{"formula": "Hf₂ZrTi₃In₂", "sg": "Fmmm", "xc": "r2SCAN meta-GGA", "ρ [g/cc]": 8.574, "mean distance to the closest neighbouring atom [Å]": 3.036, "length of lattice vector a [Å]": 8.572, "unit-cell parameter b [Å]": 8.601, "c-axis length [Å]": 8.631, "mean Ti–neighbor distance (12 nearest neighbors) [Å]": 3.041}
{"formula": "NbMoWSe₆", "sg": "Cm", "xc": "r2SCAN+D3(BJ)", "ρ [g/cc]": 7.499, "mean distance to the closest neighbouring atom [Å]": 2.534, "length of lattice vector a [Å]": 12.89, "unit-cell parameter b [Å]": 3.363, "c-axis length [Å]": 10.07, "cell angle beta (conventional cell) [°]": 120.8}
{"formula": "V₄Cr₃Mo₂", "sg": "Cm", "xc": "r2SCAN meta-GGA", "ρ [g/cc]": 7.782, "mean distance to the closest neighbouring atom [Å]": 2.532, "length of lattice vector a [Å]": 9.016, "unit-cell parameter b [Å]": 4.162, "c-axis length [Å]": 7.703, "cell angle beta (conventional cell) [°]": 125.5}
{"formula": "Zr₁₂ON₃", "sg": "P312", "xc": "r2SCAN meta-GGA", "ρ [g/cc]": 6.540, "mean distance to the closest neighbouring atom [Å]": 2.271, "length of lattice vector a [Å]": 5.712, "c-axis length [Å]": 10.36, "mean O–neighbor distance (6 nearest neighbors) [Å]": 2.295, "mean N–neighbor distance (6 nearest neighbors) [Å]": 2.270}
{"formula": "AgZnCdTlS4", "sg": "I-4", "xc": "DFT (PBEsol)", "ρ [g/cc]": 5.510, "mean distance to the closest neighbouring atom [Å]": 2.403, "length of lattice vector a [Å]": 5.729, "c-axis length [Å]": 11.36, "mean Cd–neighbor distance (4 nearest neighbors) [Å]": 2.534, "mean Zn–neighbor distance (4 nearest neighbors) [Å]": 2.331}
{"formula": "ordered Li₂Te₀.₂₅S₀.₇₅", "sg": "Pm3̄m", "xc": "DFT (PBEsol)", "ρ [g/cc]": 2.301, "mean distance to the closest neighbouring atom [Å]": 2.516, "length of lattice vector a [Å]": 5.863, "mean S–neighbor distance (8 nearest neighbors) [Å]": 2.503, "mean Te–neighbor distance (8 nearest neighbors) [Å]": 2.653}
{"formula": "Cu4AlGa3Se2Te6", "sg": "P1", "xc": "r2SCAN meta-GGA", "ρ [g/cc]": 5.643, "mean distance to the closest neighbouring atom [Å]": 2.495, "length of lattice vector a [Å]": 7.240, "unit-cell parameter b [Å]": 7.250, "c-axis length [Å]": 8.383, "mean Ga–neighbor distance (4 nearest neighbors) [Å]": 2.609}
{"formula": "NaGeF₂Br", "sg": "P2₁/m", "xc": "HSE06 hybrid DFT", "ρ [g/cc]": 3.599, "mean distance to the closest neighbouring atom [Å]": 2.245, "length of lattice vector a [Å]": 6.685, "unit-cell parameter b [Å]": 3.830, "c-axis length [Å]": 7.911, "cell angle beta (conventional cell) [°]": 103.4}
{"formula": "HfP₂O₆Cl₂", "sg": "P3̄m1", "xc": "HSE06+D3", "ρ [g/cc]": 3.743, "mean distance to the closest neighbouring atom [Å]": 1.645, "length of lattice vector a [Å]": 5.460, "c-axis length [Å]": 7.001, "mean nearest-neighbor distance d_NN(Cl) [Å]": 1.978}
{"formula": "Zr₂TiPt₂NiGe₃", "sg": "Imm2", "xc": "HSE06 hybrid DFT", "ρ [g/cc]": 9.262, "mean distance to the closest neighbouring atom [Å]": 2.520, "length of lattice vector a [Å]": 4.238, "unit-cell parameter b [Å]": 12.61, "c-axis length [Å]": 6.018, "mean Ti–neighbor distance (10 nearest neighbors) [Å]": 2.787}
{"formula": "Bi₄Sb₂Se₉", "sg": "C2/m", "xc": "HSE06+D3", "ρ [g/cc]": 6.790, "mean distance to the closest neighbouring atom [Å]": 2.802, "length of lattice vector a [Å]": 7.084, "unit-cell parameter b [Å]": 12.28, "c-axis length [Å]": 10.06, "cell angle beta (conventional cell) [°]": 90.05}
{"formula": "Cu₄ZnCdGe₂S₄Te₄", "sg": "P1", "xc": "r2SCAN meta-GGA", "ρ [g/cc]": 5.434, "mean distance to the closest neighbouring atom [Å]": 2.382, "length of lattice vector a [Å]": 6.894, "unit-cell parameter b [Å]": 7.000, "c-axis length [Å]": 8.123, "mean Cd–neighbor distance (4 nearest neighbors) [Å]": 2.675}
{"formula": "SrFeRuO6", "sg": "P312", "xc": "r2SCAN meta-GGA", "ρ [g/cc]": 4.767, "mean distance to the closest neighbouring atom [Å]": 1.940, "length of lattice vector a [Å]": 5.022, "c-axis length [Å]": 5.431, "mean Ru–neighbor distance (6 nearest neighbors) [Å]": 1.944, "mean Fe–neighbor distance (6 nearest neighbors) [Å]": 1.859}
{"formula": "Au₅Ni₄", "sg": "I4/mmm", "xc": "DFT (PBEsol)", "ρ [g/cc]": 15.95, "mean distance to the closest neighbouring atom [Å]": 2.614, "length of lattice vector a [Å]": 8.443, "c-axis length [Å]": 3.563, "mean Ni–neighbor distance (12 nearest neighbors) [Å]": 2.702}
{"formula": "Ag₄In₄Te₇Se", "sg": "P1", "xc": "r2SCAN meta-GGA", "ρ [g/cc]": 5.777, "mean distance to the closest neighbouring atom [Å]": 2.736, "length of lattice vector a [Å]": 7.472, "unit-cell parameter b [Å]": 7.855, "c-axis length [Å]": 9.123, "mean Te–neighbor distance (4 nearest neighbors) [Å]": 2.813}
{"formula": "Co3TlInO8", "sg": "Cm", "xc": "r2SCAN meta-GGA", "ρ [g/cc]": 7.469, "mean distance to the closest neighbouring atom [Å]": 1.912, "length of lattice vector a [Å]": 10.51, "unit-cell parameter b [Å]": 5.757, "c-axis length [Å]": 4.866, "cell angle beta (conventional cell) [°]": 109.6}